Simulation summary

According to HSE06-D3(BJ)//r2SCAN+rVV10, the reaction CCl4(g) → CCl3* + Cl* (dissociative adsorption; CCl3 goes to the As atom and Cl to the Ga atom) at a threefold atom at the trench's edge and the dimer atom that it bears (bare Ga and bare As) on clean GaAs(001)-(2×4)β2 (2.55 nm² surface cell) (remark: not checked against measurements; a carrier lies partly on the slab's underside) has an adsorption energy before reaction (negative if bound) of -0.66 eV and a reaction energy (from the separated reactants to the product) of -2.46 eV.
According to r2SCAN+rVV10, the reaction O-GeCl3* + H2O → O-GeCl2(OH)* + HCl (co-reactant's ligand exchange; following O-H* + GeCl4 → O-GeCl3* + HCl; the grafted Ge is bonded to one O of the surface) on α-cristobalite SiO₂(101) surface with 4.9 single silanol groups/nm² (1.63 nm² supercell) (remark: not checked against measurements) has an adsorption energy before reaction (negative if bound) of -0.74 eV, a reaction energy (from the separated reactants to the separated products) of 0.04 eV, a reaction energy (from the separated reactants to the adsorbed products, before desorption) of -0.44 eV and a desorption energy of the gaseous product of 0.48 eV.
At the RPBE//r2SCAN+rVV10 level, the etch step Br2(g) → Br (on 1 N and 1 Si) + Br (on 1 Si) (Br2 breaking its Br-Br bond) on unpassivated β-Si₃N₄ (0001) surface (1.50 nm² surface cell) (remark: not checked against measurements; the surface is metastable, as it has a lower form) shows an adsorption energy before reaction (negative if bound) of -0.74 eV, a reaction energy (from the separated reactants to the product) of -0.69 eV and an energy of the same dissociation (from the separated reactants to its lowest product found, which may be bonded otherwise than in the equation) of -1.19 eV.
According to rev-vdW-DF2//r2SCAN+rVV10, the etch step (*Si)SiF3 + Br(g) → *Si• + SiBrF3(g) (Br• breaking the last Si-Si back bond; once the site has reacted with 2 F2) on Si(110):F with one F per top Si (1.25 nm² surface cell) (remark: not checked against measurements; without the halogen atom's spin-orbit coupling) has an adsorption energy before reaction (negative if bound) of -0.16 eV, a reaction energy (from the separated reactants to the separated products) of -2.77 eV and a reaction energy (from the separated reactants to the adsorbed products, before desorption) of -3.00 eV.
At the HSE06-D3(BJ)//r2SCAN+rVV10 level, the reaction MeOH → OMe* + H* (dissociative adsorption) on uncovered (101̄0) face of ZnO in the wurtzite structure (1.34 nm² surface cell) (remark: not checked against measurements) shows an adsorption energy before reaction (negative if bound) of -1.35 eV, a reaction energy (from the separated reactants to the product) of -0.96 eV and a reaction energy (from the separated reactants to the product, at the best site found) of -1.21 eV.
At the r2SCAN+rVV10 level, the reaction O-H* + FeCp2 → O-Fe(C5H5)* + CpH (first ligand exchange) on (0001)-oriented α-Al₂O₃ with a hydroxylated surface, 15.3 bridge-bonded OH per nm² (1.37 nm² surface cell) (remark: not checked against measurements) shows an adsorption energy before reaction (negative if bound) of -0.77 eV, a reaction energy (from the separated reactants to the separated products) of 1.69 eV, a reaction energy (from the separated reactants to the separated products, at the best site found) of 1.32 eV, a reaction energy (from the separated reactants to the adsorbed products, before desorption) of 1.35 eV and a desorption energy of the gaseous product of 0.34 eV.
According to RPBE//r2SCAN+rVV10, the reaction SiH4(g) + Cl* → SiH3* + HCl(g) (exchange with a surface group; the two bonds swap partners) at a surface Ge atom on Ge(110):Cl (1.36 nm² surface cell) (remark: not checked against measurements; includes the strain of a crowded layer) has an adsorption energy before reaction (negative if bound) of 0.04 eV and a reaction energy (from the separated reactants to the separated products) of 0.18 eV.
At the HSE06-D3(BJ)//r2SCAN+rVV10 level, the reaction NH3(g) + CH3* → NH2* + CH4(g) (exchange with a surface group; the molecule's H atom bonds to the surface group's C atom, and the rest of the molecule stays on the surface) at a surface Sc atom next to N on GaN (101̄0) surface, otherwise clean (H bonded to a neighbouring N, A = 1.32 nm² per cell) (remark: not checked against measurements) shows an adsorption energy before reaction (negative if bound) of -1.73 eV, a reaction energy (from the separated reactants to the separated products) of -1.86 eV, a reaction energy (from the separated reactants to the adsorbed products, before desorption) of -2.23 eV and a desorption energy of the gaseous product of 0.37 eV.
At the ωB97M-V//r2SCAN+rVV10 with a CCSD(T) cluster correction level, the etch step H2O2(g) → H2O (near the surface, with no covalent bond to it) + O (on a further C and a further H), with the surface's C-H parted (the first reaction of H2O2 near the C-C back bond of (*C)2(*CH)CH) on mono-H diamond(100)-(2×1), one H per dimer atom (1.01 nm² surface cell) (remark: not checked against measurements) shows an adsorption energy before reaction (negative if bound) of -0.22 eV and a reaction energy (from the separated reactants to the product) of -3.22 eV.
At the r2SCAN+rVV10 level, the reaction CCTBA → CO* + C11H10Co2O5* (dissociative adsorption) on uncovered TiN(100) surface (1.16 nm² surface cell) (remark: not checked against measurements; a bond of the adsorbed molecule has already changed) shows an adsorption energy before reaction (negative if bound) of -2.86 eV.
At the rev-vdW-DF2//r2SCAN+rVV10 level, the etch step *In + *AsH2 + HBr(g) → *In-Br + AsH3(g) (HBr turning AsH2 into AsH3; once the site has reacted with 2 HBr) on unpassivated InAs(110) surface (1.57 nm² surface cell) (remark: not checked against measurements) shows an adsorption energy before reaction (negative if bound) of -0.54 eV, a reaction energy (from the separated reactants to the separated products) of -0.74 eV, a reaction energy (from the separated reactants to the separated products, at the best site found) of -0.98 eV and a reaction energy (from the separated reactants to the adsorbed products, before desorption) of -0.52 eV.
At the RPBE//r2SCAN+rVV10 level, the etch step (*O)SiF3 + H2O(g) → *OH + SiF3(OH)(g) (H2O breaking the last Si-O back bond; once the site has reacted with 2 HF; the site also has a dative bond to *NH2) on amorphous Si₂N₂O surface with 1.7 NH₂/nm², 3.4 OH/nm² and 3.4 NH/nm² (reactive Si, pre-reaction bond lengths F 1.64, F 1.64, F 1.67, N 1.74, O 1.77 Å, 1.77 Å bond broken, 1.18 nm² supercell) (remark: not checked against measurements; one patch of a glass that a learned potential made; one site of one small amorphous model; the reference surface relaxed to a lower form; the surface is metastable, as it has a lower form) shows an adsorption energy before reaction (negative if bound) of -0.30 eV and a reaction energy (from the separated reactants to the separated products, at the best site found) of -0.95 eV.
At the r2SCAN+rVV10 level, the reaction O-H* + AlMe2Cl → O-AlMeCl* + CH4 (first ligand exchange) on amorphous HfO2 with 6.7 OH per nm² (1.19 nm² cell) (remark: not checked against measurements; includes a rearrangement of the surface; one patch of a glass that a learned potential made; other bonds change too) shows an adsorption energy before reaction (negative if bound) of -2.25 eV.
At the RPBE//r2SCAN+rVV10 level, the ligand transfer F* + B(CH3)3 → CH3* + BF(CH3)2, which hands CH3 to a top Ga atom (originally bonded to 5 F) on GaF3(01-12) at its fivefold site (2.01 nm² cell) (remark: not checked against measurements) shows an adsorption energy before reaction (negative if bound) of 0.27 eV, a reaction energy (from the separated reactants to the separated products) of 0.02 eV, a reaction energy (from the separated reactants to the adsorbed products, before desorption) of -0.19 eV and a desorption energy of the gaseous product of 0.21 eV.
According to HSE06-D3(BJ)//r2SCAN+rVV10, the reaction O-H* + Zr(NMe2)4 → O-Zr(NMe2)3* + HNMe2 (first ligand exchange) on hydroxylated monoclinic ZrO₂(1̄11) with 2.3 terminal OH, 2.3 bridging OH and 2.3 H₂O per nm² (1.33 nm² surface cell) (remark: not checked against measurements; other bonds change too) has an adsorption energy before reaction (negative if bound) of -1.68 eV, a reaction energy (from the separated reactants to the separated products) of -2.13 eV and a reaction energy (from the separated reactants to the adsorbed products, before desorption) of -1.85 eV.